{"compound": "AsBiGa₂O₈", "space_group": "Cmmm", "method": "r2SCAN", "theoretical band gap [eV]": 0.31}
{"compound": "Al₂GaN₂P", "space_group": "Cm", "system": "+2.4% biaxial strain in the (100) plane, other dimensions held", "method": "LDA", "theoretical band gap [eV]": 0.34}
{"compound": "AuGaZr", "space_group": "F4̄3m", "system": "+1.5% uniaxial strain along [001], other dimensions held", "method": "WC", "theoretical band gap [eV]": 0.51}
{"compound": "O₂Si", "space_group": "Pbca", "method": "HSE12", "theoretical band gap [eV]": 8.62, "lab value": "O2Si (amorphous, fused silica): band gap = 9.0 eV (298 K)"}
{"compound": "CuLa₃O₆", "space_group": "P2/m", "method": "LDA+U", "theoretical band gap [eV]": 0.89}
{"compound": "SiTa₂", "space_group": "I4/mcm", "system": "+2.4% uniaxial strain along [100], other dimensions held", "method": "HISS", "theoretical band gap [eV]": 0.00, "lab value": "unstrained SiTa2 (I4/mcm): band gap = 0 eV (metallic, no gap)"}
{"compound": "SrPt6B2", "space_group": "P6/mmm", "method": "HSE06", "theoretical band gap [eV]": 0.00}
{"compound": "B₄Mo₃Ti", "space_group": "Pmm2", "system": "on the lattice of TiNb3B4", "method": "GAM", "theoretical band gap [eV]": 0.00}
{"compound": "θ-MnN", "space_group": "I4/mmm", "system": "+1.5% uniaxial strain along [110]", "method": "r2SCAN", "theoretical band gap [eV]": 0.00}
{"compound": "YAgZn", "space_group": "P-6m2", "system": "on the lattice of YAgAl", "method": "HSEsol+SOC", "theoretical band gap [eV]": 0.00}
{"compound": "AgInO₈Se₂", "space_group": "C2/m", "method": "PBEsol", "theoretical band gap [eV]": 0.63}
{"compound": "RbK2NaBr4", "space_group": "P2/m", "system": "on the lattice of RbK2NaI4", "method": "GW (G₀W₀@r²SCAN)", "theoretical band gap [eV]": 6.72}
{"compound": "L10 MnPd", "space_group": "P4/mmm", "system": "+3% uniaxial strain along [001]", "method": "PBEsol+DMFT", "theoretical band gap [eV]": 0.00}
{"compound": "Rb2Li2PbO4", "space_group": "C2/m", "method": "TASK", "theoretical band gap [eV]": 2.60}
{"compound": "Br₂I₄InRb₂Sc", "space_group": "P1̄", "method": "mTASK", "theoretical band gap [eV]": 3.00}
{"compound": "Cs₂PbSe₄Zn₂", "space_group": "C2/m", "system": "on the lattice of Cs2PbZn2S4", "method": "HSE06", "theoretical band gap [eV]": 1.94}